Calculated properties

compound & space group & method & remark & result \\
\hline
molybdenum trioxide (MoO$_3$) & Pc & r²SCAN+rVV10 & elastically unstable & elastic tensor component C$_{44}$ -72.6 GPa; elastic tensor component C$_{55}$ 18.6 GPa; elastic tensor component C$_{66}$ -22.0 GPa; elastic tensor component C$_{15}$ -1.1 GPa; elastic tensor component C$_{25}$ -25.1 GPa; elastic tensor component C$_{35}$ -25.8 GPa \\
BaLaNi$_2$Ge$_4$ & Amm2 & r²SCAN & - & elastic tensor component C$_{44}$ 57.5 GPa; elastic tensor component C$_{55}$ 62.7 GPa; elastic tensor component C$_{66}$ 42.5 GPa \\
La$_4$Sb$_2$PN$_2$ & C2/m & r²SCAN+rVV10 & - & elastic tensor component C$_{46}$ -2.5 GPa \\
SmNiGe$_2$ & Cmcm & r²SCAN & - & elastic tensor component C$_{11}$ 156 GPa; elastic tensor component C$_{12}$ 76.7 GPa; elastic tensor component C$_{13}$ 67.7 GPa; elastic tensor component C$_{22}$ 176 GPa; elastic tensor component C$_{23}$ 97.6 GPa; elastic tensor component C$_{33}$ 165 GPa \\